Calculated properties

r2SCAN meta-GGA run on O interstitial near the amorphous SiO2/amorphous InGaZnO4 interface, 2.9 Å into the amorphous InGaZnO4 from interface 2, bonded to 2 O + 1 Zn at charge +2, bonded to 1 In + 1 Si + 2 Zn at charge -2 (remark: one site in one model; shallow levels aren't counted; includes a wider rearrangement of the stack; its depth differs with its charge) finished: stable charge with the Fermi level at the VBM of amorphous InGaZnO4 = 1 e, stable charge with the Fermi level at the CBM of amorphous InGaZnO4 = -2 e